Calculated properties

Within r2SCAN, Sc4LiO5 (001) [I4/m] is found to have a surface energy per unit area of 1.18 J m⁻².
PrTlTe4 [P4/nbm] was studied in r2SCANh (remark: 4f moments left out), where its net magnetization equals 0.00 μ_B/atom.
AgPF6 [Fm-3m] was studied in HSE06, where its calculated minimum direct band gap equals 5.43 eV.
Ga2SeS2 [I41md] was studied in r2SCAN+rVV10, where its calculated density equals 3.86 g/cc, its energy relative to the most stable decomposition products equals 9 meV atom⁻¹ and its atomisation energy per atom equals 3.75 eV atom⁻¹.
Within r2SCAN+rVV10, half-Heusler YNiBi [F-43m] is found to have a mean atomic volume of 22.1 Å3/atom.
Within PBEsol, BiCd2O6As [Cmc21] is found to have a calculated density of 7.21 g/cc and an energy relative to the most stable decomposition products of -21 meV atom⁻¹.
SnTb5Te4 [I4/m] was studied in PBEsol, where its formation energy equals -1.30 eV atom⁻¹.
P4O9 [R-3c] was studied in r2SCAN+rVV10, where its mean atomic volume equals 12.3 Å3/atom.